DFT results

Y3Sn4 in Cmcm, No. 63
functional: r2SCAN
mean interband ε2 from 800 to 2500 nm: 30